Simulation summary

monoclinic Ge<sub>3</sub>Si<sub>3</sub>N<sub>8</sub> (space group Pm), neutral missing Ge atom (VGe) (site 2 of 3), supercell of 28 atoms by mBJ -> total spin moment m<sub>s</sub> of the cell 4 μB, max. atomic spin moment m<sub>s</sub> 0.643 μB
monoclinic Hg<sub>2</sub>Zn<sub>3</sub>S<sub>2</sub>Te<sub>3</sub> (space group Cm), Cu substitutional on Zn (CuZn) (site 1 of 3), 1 of 9 replaced by LDA (remark: doubtful) -> total spin moment m<sub>s</sub> of the cell 0.001 μB, max. atomic spin moment m<sub>s</sub> 0.000 μB
hexagonal CaHfNi<sub>10</sub> (space group P6/mmm), Cd substitutional on Ni (CdNi) (site 1 of 3), doped with 10% cadmium by LAK (remark: doubtful) -> total spin moment m<sub>s</sub> of the cell 3.344 μB
trigonal Na<sub>2</sub>PdC<sub>2</sub> (space group P-3m1), Ag substitutional on Pd (AgPd), 1 of 6 replaced by PBEsol (remark: doubtful) -> total spin moment m<sub>s</sub> of the cell 0.288 μB, max. atomic spin moment m<sub>s</sub> 0.009 μB